First-principles data

ordered Ta1.5Nb0.5O3 (space group P-1, No. 2) | DFT-HSE06 | formation energy: -2.53 eV/atom
ordered Zr0.5Ti0.5Si2 (space group P-1, No. 2) | DFT-HSE06 (remark: doubtful: it includes the strain energy of another functional's geometry) | formation energy: -0.61 eV/atom